crystal  theory  remark  result
Cr5B3 (112)/Sb (0001)  r2SCAN+rVV10  -  work of separation 2.52 J/m²; shortest distance across 2.51 Å; contact potential 0.73 eV
Ge (110) covered by YGa6  r2SCAN with HSE06 band edges  this method failed its lab check  electron barrier 0.13 eV; hole barrier 0.52 eV
P63/mmc MnSb(10-10) on Fd-3m PrPt2(100)  r2SCAN+rVV10  -  work of separation 2.31 J/m²; shortest distance across 2.57 Å; contact potential 1.08 eV
NaTaO3–KTaO3 heterointerface on KTaO3(001)  a dielectric-dependent hybrid with spin–orbit coupling  this method failed a lab check: barrier for electrons  electron barrier from the first layer into the second -0.330 eV